DFT results

Crystal, Symmetry, System, Method, Remark, Result
β-Si₃N₄(0001) functionalized with NH₂ at 6.0/nm² and NH at 6.0/nm², -, "band of the rock of CH2 bonded to two C (mixed with the rock of CH3 bonded to C; one mode per cell) at the reacting site after the step N-H* + Ru(EtCp)(dmpd) → N-Ru(EtCp)* + Hdmpd (dmpd = 2,4-dimethylpentadienyl), 1.5 nm² per periodic cell", r²SCAN+rVV10, such values missed their lab check in r2SCAN+rVV10; the product may have lower forms, harmonic vibrational frequency 788 cm^-1; ω_harm (D in place of H) 607 cm^-1
Au, Fm-3m, Y on Au's site, DFT-r2SCAN, not checked against measurements, solution energy of Y relative to bulk Y -2.61 eV
alpha-cristobalite SiO₂ (101) surface carrying 4.9 × 10¹⁴ single silanols/cm², -, "band of the Si-O stretch of OH bonded to Si (mixed with the motion of the slab's own bonds; 2 modes per cell) at the reacting site after the step O-H* + SiH2I2 → O-SiH2I* + HI, 1.6 nm² per periodic cell", DFT-PBEsol, "not checked against measurements; the product may have lower forms; rough, from few k-points", in-plane IR intensity per cell (x + y) 39 km/mol
cubic AlRu, Pm3̄m, "In randomly substituted for Ru, 11.8 defects per 100 lattice sites, i.e. 24% of the Ru sublattice", DFT-PBEsol, -, "g(EF), electronic density of states per atom at the Fermi level 0.32 states/(eV atom)"
Ru(0001) covered by a quarter monolayer of hcp-hollow O in a (2×2) structure, -, "band of the antisymmetric N-C stretch of CH3 bonded to N (the higher in wavenumber of 2 such; 2 modes per cell) at the reacting site after the step Ti(NMe2)4 → Ti(NMe2)3* + NMe2*, 1.0 nm² per periodic cell", r²SCAN+rVV10, such values missed their lab check in r2SCAN+rVV10; the product may have lower forms, intensity-weighted mean harmonic frequency 1162 cm^-1; ω_harm (D in place of H) 1153 cm^-1
hafnon (HfSiO₄), -, "iron-for-hafnium substitution, charge +1, spin 7/2, about C1 symmetry, nucleus: O with 1 Si at 1.66 Å and 1 Hf at 2.13 Å, 2.82 Å from the atom with the most spin", DFT-HSE06, -, p contribution to the site's PAW-sphere spin magnetisation 0.589 electrons
"indium zinc oxide (amorphous, 5 In per 1 Zn)", -, "In atom (bonded to 6 O; to 5 O without the defect; 2.47 Å from the defect) at interstitial H (charge -1; as a hydroxyl; nearest metals In at 2.5 Å, In at 2.5 Å, In at 2.6 Å, In at 2.9 Å and In at 2.9 Å)", DFT-r2SCAN, "such values missed their lab check, which had only other elements; a learned potential made the glass; the structure isn't a minimum in HSE06; it may ionize in a larger cell; metals trap two of the electrons, and in HSE06 such forms are almost never as stable as charge +1; includes a lasting rearrangement of the glass", indium-115 quadrupolar coupling C_Q 269 MHz; EFG asymmetry parameter η 0.24
orthorhombic Hf0.5Zr0.5O2 between W(001) electrodes with 6.0 more O per nm², -, O atom (bonded to 2 W at 2.19 to 2.20 Å and 2 Hf at 2.23 to 2.25 Å; 2.6 Å from the defect's centre; 1.6 Å into the orthorhombic Hf0.5Zr0.5O2 from the electrode's outer plane that the polarization points away from) at an O vacancy (1.4 Å outside the electrode's outer plane that the polarization points away from) in a stack, LAK ΔSCF on r²SCAN geometries, "atoms' shifts narrowly missed their lab check; one small model of the interface; the stack has a lower, rebuilt form; atoms move off their sites; the defect has rebonded away from its first site; the oxide's binding energies are probably too high", "O 1s core-electron binding energy (CEBE) from the Fermi level, with one-line calibration to experiment 530.30 eV"
rutile SnO₂, -, "copper-for-tin substitution, spin state with total moment 4 μB for defect charge +1 and 3 μB for defect charge 0, metastable form of the defect at charge 0", DD-r²SCAN, the spin is unsure; such values missed their lab check, "classical (Franck-Condon) emission energy for radiative electron capture at charge +1 1.76 eV; E_opt (vertical), hole photoionization to the valence band from charge +1 2.23 eV"
ZrHfO₄, Pc, "rhodium-for-hafnium substitution, spin state with total moment 0 μB for defect charge -3 and 1 μB for defect charge -4, metastable form of the defect at charge -3", DFT-HSE06, it has rearranged away from the named sites; one charge is never the lowest (negative U), mass-weighted lattice relaxation ΔQ between the -3 and -4 charge states 4.27 amu^½ Å; maximum atomic displacement between charge states -3 and -4 0.53 Å
the reaction Cu(acac)2* → Cu(CH3C(O)CHC(CH2)O)(acac)* + H* on Al-terminated θ-CuAl2(001) precovered with 16.4 H per nm², -, "1.83 nm² cell, acac: acetylacetonate", RPBE//rev-vdW-DF2, "the surface itself rearranges; the layer rearranges into a higher form than its reference, and a lower one may exist; the barrier may be too high, as the path starts above the reactants' lowest state; may include a further rebuilding of the surface", activation barrier relative to the adsorbed reactant 1.99 eV
gas-phase formation of W(CH₃)₄F₂ and Al(CH₃)₂F from W(CH₃)₃F₃ and Al(CH₃)₃ via ligand exchange, -, -, ωB97M-V//ωB97X-D3(BJ), not checked against measurements, relative enthalpy ΔH of the singlet TS in step 2 of 2 at 298 K (separated reactants as zero) -75.9 kJ mol⁻¹
"Si(110) with singly terminated top-layer atoms (4.8 per nm² carrying F instead of H, any others keeping H)", -, "recoil ejection of F from the surface, momentum imparted along the outward normal to F lying 0.01 Å below the uppermost atom and held to the surface by 1 F-Si bond, 1.25 nm² surface cell at 0 K", r²SCAN+rVV10 on r²SCAN geometries, the same calculation in r2SCAN missed its lab check on differences between elements' cohesive energies, rigid dissociation energy for loss of neutral F (no atoms relaxed) 5.82 eV
interstitial hydrogen in amorphous indium gallium zinc oxide (In:Ga:Zn = 1:2:1), -, independent structural model 2 with 171 atoms, HISS, a learned potential made the glass; not checked against measurements, "(+1/-1) transition level below the conduction band minimum (most stable site for each charge state, hydride only for charge -1) -0.50 eV; (+1/-1) charge transition level below the conduction band minimum, between the most stable site of each charge state -0.24 eV"
gas-phase formation of Hf(CH₃O)₃Cl and SiH₂ClOCH₃ from Hf(CH₃O)₄ and SiH₂Cl₂ via ligand exchange, -, -, r²SCAN-D4//ωB97X-D3(BJ), not checked against measurements, heat of reaction ΔH at 298 K -53.2 kJ mol⁻¹
"regular In–O bond, near-interface, Al₂O₃ on In₀.₅Ga₀.₅As(001) with cation termination", -, "0.5 Å into the amorphous Al2O3 from interface 1, the upper cation-terminated (001) face of In0.5Ga0.5As against Al2O3, total charge 0, reaction: among the atoms of In-O + HF, a step that breaks In-O and F-H and forms O-H", r²SCAN+rVV10, one path at one site in one model; a more direct path may be much lower; not checked against measurements, transition-state energy relative to the isolated neutral site and gas-phase HF 0.33 eV
cubic Al₈SbAs₇, F4̄3m, "palladium-for-aluminum substitution, ordered alloy, 16e Wyckoff site, As3Sb1 coordination, average bond length 2.49 Å, chemical potentials of the pure elements", DFT-HSE06, a lower state may be missing; a hybrid suits this metal reservoir poorly; not checked against measurements, defect formation energy at mid-gap 1.97 eV; q minimizing the formation energy E_f(q) at EF = Eg/2 above the VBM 0.00 e; E_form at the VBM (q = 0) 1.97 eV; E_form at the VBM (q = -1) 2.87 eV
gaseous Ti(GeH3)Cl3, -, name: trichloro(germyl)titanium, ωB97M-V//ωB97X-D3(BJ), "not checked against measurements; unsure, as CCSD(T) disagrees", first adiabatic ionization energy (cation relaxes to a rearranged structure) 7.90 eV
cubic ZnS, -, "interstitial platinum (Ptᵢ) diffusion, path: the lowest for long-range travel, charge 0", DFT-r2SCAN, not checked against measurements, "lowest principal value of the elastic dipole difference, saddle point minus orientation-averaged ground state (positive = expansive) -6.1 eV; intermediate principal value of the saddle-point elastic dipole tensor relative to the orientation-averaged ground state (positive = expansive) -2.6 eV; maximum eigenvalue of the elastic dipole difference P_saddle − ⟨Pgs⟩, with ⟨ ⟩ the average over orientations (positive = expansive) 3.5 eV"
reaction HCl* → Cl* + H* on Ni-terminated δ-Ni2Si(100) (axes b < a < c) precovered with 5.7 Cl per nm², -, slab cell with a surface area of 1.05 nm², harmonic transition-state theory on r²SCAN+rVV10//rev-vdW-DF2, the same calculation in rev-vdW-DF2 missed its lab check on clean surfaces' barriers; any barrier to entering the layer is left out, "common logarithm of the reaction probability per surface collision from the gas phase at 300 °C, layer blocking not included 0.0"
CoCl adsorbed on Co/Si-terminated CoSi(100) precovered with 3.4 N(CH3)2 per nm², -, 1.17 nm² cell, optB88-vdW//rev-vdW-DF2, the same calculation in rev-vdW-DF2 missed its lab check on clean surfaces, "formation energy relative to Co(s), HCl(g) and H₂(g) -1.26 eV; change in E_ads with respect to the pristine surface (positive = less strongly bound) -0.35 eV"
SiH₂I adsorbate on the silicon-terminated (110) face of Mo₃Si already covered by 8.9 additional silicon atoms per square nanometer, -, slab cell with a surface area of 1.35 nm², rev-vdW-DF2, this method missed its lab check on clean surfaces, "energy of formation from SiH₄(g), HI(g) and H₂(g) -1.74 eV"
HfO2, Pca21, "Si on Hf's site next to a vacancy of O, charge +1, spin 1/2, on the O site with 4 Hf at a mean 2.18 Å, about C1 symmetry, nucleus: O with 4 Hf at 2.12 to 2.23 Å, 2.21 Å from the atom with the most spin", r²SCAN on HSE06 geometries, the electron may be partly the host's own, CQ(¹⁷O) -1.36 MHz; Voronoi spin population of the atom 0.059 electrons
"indium gallium oxide (amorphous, 1 In per 2 Ga)", -, "Ga atom (bonded to 4 O; 2.60 Å from the defect) at an O vacancy (charge +2; the missing O was bonded to 1 In and 2 Ga; nearest metals Ga at 1.8 Å, In at 2.1 Å, Ga at 2.6 Å, Ga at 3.2 Å and In at 3.3 Å)", DFT-r2SCAN, such values missed their lab check; a learned potential made the glass; includes a lasting rearrangement of the glass, ⁷¹Ga quadrupole coupling C_Q (eQV_zz/h) 32.9 MHz; EFG asymmetry parameter η 0.43
"indium gallium oxide (amorphous, 3 In per 1 Ga)", -, "O atom (neighbours Ga at 1.84 Å (which has 4 O), In at 2.16 Å (6 O), In at 2.18 Å (6 O), In at 2.52 Å (6 O)), defect-free, melt-quenched sample 5, broadened by 1 eV, energy scale aligned to the experimental peak of ZnO", LAK with a full core hole on r²SCAN geometries, such values missed their lab check; a learned potential made the glass, oxygen K-edge photoabsorption onset (defined by σ reaching 0.25 Mb) 532.17 eV; centroid energy of the O K-edge absorption spectrum between 528 and 548 eV 538.26 eV; O K-edge NEXAFS peak position (1st of 3) 533.9 eV; O K-edge absorption peak energy (2nd of 3 peaks) 537.2 eV; energy of the 3rd of 3 absorption maxima at the oxygen K edge 541.9 eV
reaction in which peracetic acid oxidizes the Si–Ge bond of the SiGe model cluster SiF₃–Ge(GeH₃)₃ in water, -, "stepwise oxidative pathway, 1 M etchant, 3 added explicit waters", r²SCAN-D4/SMD//B3LYP-D4, this method missed its lab check; the change with temperature is unreliable; ωB97M-V's barriers for Ge and SiGe are far above those from measured etch rates, log10 of the reaction rate per bond in 1/s from the Eyring equation at 80 °C with 1 M etchant 4.7
S-modified Cu(110) (1.4 S nm⁻² added to the bare surface), -, "recoil ejection of S from the surface, outermost S atom with 5 S-Cu bonds to the surface, 5.627 eV recoil along the outward surface normal, 0.72 nm² cell, 0 K, single trajectory", r²SCAN molecular dynamics, -, increase in potential energy at t = 9.2 fs 0.69 eV; increase in potential energy at t = 19.82 fs 2.15 eV; increase in potential energy at t = 33.22 fs 3.62 eV; increase in potential energy at t = 48.09 fs 4.30 eV; increase in potential energy at t = 71.66 fs 4.86 eV; increase in potential energy at t = 101.38 fs 5.11 eV
gas-phase abstraction TaH3Cp2 + F → TaH2Cp2 + HF, -, -, ωB97X-D3(BJ), -, length of the reacting Ta–H bond in the first reactant 1.77 Å; first-reactant Mayer bond order for the Ta–H bond that undergoes reaction 0.92; Hirshfeld charge of Ta in the first reactant 0.25 e
"BaZrO₃ (perovskite, 8 f.u. cell, 4 Sn in place of Zr)", -, "single SQS, zero stress, space group P42/mmc, pseudocubic axes a ≤ b ≤ c", PBEsol on r²SCAN+rVV10 geometries, not checked against measurements, "avg. Ba Born effective charge (BEC, aa component) 2.76 e; bb component of the Born effective charge tensor averaged over Ba sites 2.76 e; average dynamical effective charge of barium in the c direction 2.77 e; avg. Zr Born effective charge (BEC, aa component) 5.90 e; bb component of the Born effective charge tensor averaged over Zr sites 5.90 e; average dynamical effective charge of zirconium in the c direction 5.92 e"
α-Al₂O₃, R3̄c, "arsenic-for-aluminum substitution, total magnetization (μB): 0 for q = +2, 1 for q = +1", DFT-r2SCAN, one charge is never the lowest (negative U); such energies were too low in their lab check, "classical (Franck-Condon) emission energy for radiative electron capture at charge +2 2.05 eV; vertical optical transition energy for electron ionization at q = +1 5.92 eV; vertical emission energy for recombination of a valence band hole with the defect in charge state +1 1.23 eV; E_opt (vertical), hole photoionization to the valence band from charge +2 5.10 eV"
the aqueous cleavage of the Si-O bond of Si(OH)F2-OH by HF2⁻, -, "3 further explicit waters, etchant at 1 mol/L, associative path", ωB97M-V/SMD//B3LYP-D4, this method missed its lab check, Gibbs energy ΔG of the Si–O bond-breaking transition state TS3 at 25 °C referenced to infinitely separated reactants 20.6 kJ mol⁻¹; G(product complex) − G(separated reactants) at 25 °C -24.7 kJ mol⁻¹
Ta(HI)NI₃* → TaNI₃* + HI* on the N-terminated ε-TaN(101̄1) surface, -, -, harmonic transition-state theory on rev-vdW-DF2, "this method missed its lab check on barriers; only an estimate, as no saddle converged", "200 °C forward rate constant, log10(k/s⁻¹) 6.5; 300 °C forward rate constant, log10(k/s⁻¹) 7.6; 400 °C forward rate constant, log10(k/s⁻¹) 8.4; lg(k_rev/s⁻¹) at 300 °C, site-normalised, unit coverages -1.7"